Compound	Method	Remark	r‡(B–B), breaking bond [Å]	Transition-state net Bader charge of the adsorbate [e]	Zero-point energy contribution to the forward activation barrier [eV]
cleavage of boron from surface-bound BBB, with B2 and B both staying adsorbed, on TaSi₂(101̄2) terminated by silicon	rev-vdW-DF2	the saddle has no imaginary mode on a rigid slab	2.72	-3.23	-0.01
*BBB → *B2 + *B on the Al/Ni-terminated NiAl(110) facet	rev-vdW-DF2	the saddle has no imaginary mode on a rigid slab; the surface itself rearranges	2.57	-2.33	-0.02